## amorphous indium gallium zinc oxide with an atomic ratio of In:Ga:Zn = 3:2:1, O atom (bonded to 1 In, 1 Ga and 1 Zn at 1.81 to 2.18 Å), undefected host, quenched structure no. 3
DFT-r2SCAN results
remark: such values missed their lab check; a learned potential made the glass
¹⁷O C_Q: 2.64 MHz
ηQ: 0.48

## amorphous indium gallium zinc oxide with an atomic ratio of In:Ga:Zn = 4:1:1, O atom (bonded to 3 In and 1 Zn; 3.73 Å from the defect) at interstitial H (charge -1; as a hydroxyl; nearest metals Ga at 2.5 Å, Ga at 2.5 Å, In at 2.6 Å, In at 2.7 Å and In at 2.8 Å)
HSE06 on r2SCAN geometries results
remark: such values missed their lab check; a learned potential made the glass; the structure isn't a minimum in HSE06; metals trap two of the electrons, and in HSE06 such forms are almost never as stable as charge +1
¹⁷O C_Q: 1.76 MHz

## amorphous GaZnO_x (Ga/Zn = 1/5), O atom (bonded to 1 Ga and 3 Zn; 3.00 Å from the defect) at an O vacancy holding one H (charge +1; as H on metal; the missing O was bonded to 2 Ga and 1 Zn; nearest metals Ga at 1.9 Å, Ga at 2.0 Å, Zn at 2.6 Å, Zn at 3.0 Å and Zn at 3.4 Å)
LAK on r2SCAN geometries results
remark: such values missed their lab check; a learned potential made the glass; the sign means little, as η is near 1
¹⁷O C_Q: 3.22 MHz

## amorphous InZnO_x (In/Zn = 2/1), O atom (bonded to 3 In; 3.39 Å from the defect) at an O vacancy holding two H (charge 0; as two H on metals; the missing O was bonded to 4 In; nearest metals In at 1.9 Å, In at 2.1 Å, In at 2.4 Å, In at 2.6 Å and In at 3.4 Å)
LAK on r2SCAN geometries results
remark: such values missed their lab check; a learned potential made the glass
¹⁷O C_Q: 5.18 MHz

## amorphous InZnO_x (In/Zn = 1/3), O atom (bonded to 2 In and 2 Zn at 2.03 to 2.28 Å), undefected host, quenched structure no. 6
HSE06 on r2SCAN geometries results
remark: such values missed their lab check; a learned potential made the glass
¹⁷O C_Q: 2.49 MHz

## amorphous Ga-Zn oxide (Ga:Zn = 5:1), O atom (bonded to 3 Ga; 2.72 Å from the defect) at an O vacancy holding one H (charge -1; as H on metal; the missing O was bonded to 3 Ga; nearest metals Ga at 1.6 Å, Ga at 1.7 Å, Ga at 2.1 Å, Ga at 3.2 Å and Ga at 3.6 Å)
LAK on r2SCAN geometries results
remark: such values missed their lab check; a learned potential made the glass; metals trap two of the electrons
¹⁷O C_Q: 4.45 MHz

## amorphous In-Ga-Zn oxide (In:Ga:Zn = 1:3:6), O atom (bonded to 2 Ga and 1 Zn; 2.65 Å from the defect) at an O vacancy holding two H (charge 0; as two H on metals; the missing O was bonded to 2 Ga and 1 Zn; nearest metals Ga at 1.8 Å, Ga at 1.9 Å, Zn at 2.5 Å, Ga at 2.6 Å and Zn at 3.2 Å)
HSE06 on r2SCAN geometries results
remark: such values missed their lab check; a learned potential made the glass
¹⁷O C_Q: 5.57 MHz

## amorphous GaZnO_x (Ga/Zn = 1/1), O atom (bonded to 2 Ga and 1 Zn; 2.70 Å from the defect) at an O vacancy with one H 3.9 Å away (charge -1; as H on metal; the missing O was bonded to 3 Ga; the metals nearest to the vacant site are Ga at 1.3 Å, Ga at 1.5 Å, Zn at 1.8 Å, Zn at 3.2 Å and Zn at 3.3 Å)
HSE06 on r2SCAN geometries results
remark: such values missed their lab check; a learned potential made the glass; metals trap two of the electrons
¹⁷O C_Q: 3.01 MHz

## amorphous GaZnO_x (Ga/Zn = 2/1), O atom (bonded to 2 Ga and 1 Zn; 2.77 Å from the defect) at interstitial H (charge -1; as a hydroxyl; nearest metals Zn at 2.3 Å, Ga at 2.4 Å, Zn at 2.9 Å, Ga at 2.9 Å and Ga at 3.1 Å)
LAK on r2SCAN geometries results
remark: such values missed their lab check; a learned potential made the glass; metals trap two of the electrons; includes a lasting rearrangement of the glass
¹⁷O C_Q: 4.74 MHz

## amorphous InGaO_x (In/Ga = 2/1), O atom (bonded to 3 In at 2.08 to 2.23 Å), undefected host, quenched structure no. 5
DFT-r2SCAN results
remark: such values missed their lab check; a learned potential made the glass
¹⁷O C_Q: 2.00 MHz
ηQ: 0.44

## amorphous indium gallium zinc oxide with an atomic ratio of In:Ga:Zn = 1:4:1, O atom (bonded to 3 Ga; 1.97 Å from the defect) at interstitial H (charge +1; as a hydroxyl; nearest metals Ga at 2.5 Å, Ga at 2.6 Å, Ga at 2.6 Å, Ga at 3.1 Å and Ga at 3.2 Å)
HSE06 on r2SCAN geometries results
remark: such values missed their lab check; a learned potential made the glass
¹⁷O C_Q: 4.95 MHz

## amorphous indium gallium zinc oxide with an atomic ratio of In:Ga:Zn = 2:3:1, O atom (bonded to 1 In and 2 Ga at 1.83 to 2.18 Å) (the higher in coupling of 2 such), undefected host, quenched structure no. 7
DFT-r2SCAN results
remark: such values missed their lab check; a learned potential made the glass
¹⁷O C_Q: 3.96 MHz
ηQ: 0.46

## amorphous indium gallium zinc oxide with an atomic ratio of In:Ga:Zn = 4:2:3, O atom (neighbours Ga at 1.94 Å (which has 3 O), Zn at 2.03 Å (4 O), In at 2.19 Å (5 O), In at 2.25 Å (6 O); 3.37 Å from the defect) at an O vacancy holding one H (charge -1; as H on metal; the missing O was bonded to 1 In, 1 Ga and 2 Zn; nearest metals Zn at 1.6 Å, Ga at 1.7 Å, Zn at 2.0 Å, In at 2.6 Å and Zn at 3.2 Å)
LAK on r2SCAN geometries results
remark: such values missed their lab check; a learned potential made the glass; it may ionize in a larger cell; metals trap two of the electrons, and in HSE06 such forms are almost never as stable as charge +1; the sign means little, as η is near 1
¹⁷O C_Q: 1.81 MHz
ηQ: 0.88

## amorphous InZnO_x (In/Zn = 1/1), O atom (bonded to 3 In and 1 Zn; 3.57 Å from the defect) at interstitial H (charge +1; as a hydroxyl; nearest metals Zn at 2.5 Å, Zn at 2.5 Å, In at 2.7 Å, In at 3.0 Å and In at 3.0 Å)
HSE06 on r2SCAN geometries results
remark: such values missed their lab check; a learned potential made the glass
¹⁷O C_Q: 3.12 MHz

## amorphous InGaZnO4, O atom (bonded to 1 Ga and 3 Zn; 3.43 Å from the defect) at an O vacancy with one H 3.4 Å away (charge -1; as H on metal; the missing O was bonded to 3 In and 1 Ga; the metals nearest to the vacant site are Ga at 1.5 Å, Zn at 1.9 Å, Ga at 2.2 Å, Zn at 3.2 Å and Ga at 3.3 Å)
LAK on r2SCAN geometries results
remark: such values missed their lab check; a learned potential made the glass; metals trap two of the electrons, and in HSE06 such forms are almost never as stable as charge +1
¹⁷O C_Q: -2.30 MHz

## In2O3 in the amorphous state, O atom (bonded to 3 In; 3.33 Å from the defect) at interstitial H (charge -1; as a hydroxyl; nearest metals In at 2.6 Å, In at 2.7 Å, In at 2.8 Å, In at 3.5 Å and In at 3.6 Å)
DFT-r2SCAN results
remark: such values missed their lab check; a learned potential made the glass; the structure isn't a minimum in HSE06; it may ionize in a larger cell; metals trap two of the electrons, and in HSE06 such forms are almost never as stable as charge +1; includes a lasting rearrangement of the glass
¹⁷O C_Q: 4.95 MHz
ηQ: 0.17